DFT results

Within HSE06, a Lu atom occupying a Hf lattice site (Lu_Hf) in o-hafnia (Pca21) (spin-1 center in the +1 charge state, symmetry close to C1) (remark: a lower, rearranged state exists; the electron may be partly the host's own) is found to have a total net spin on hafnium atoms of -0.08 electrons, a total net spin on lutetium atoms of 0.01 electrons and a total net spin on oxygen atoms of 2.07 electrons.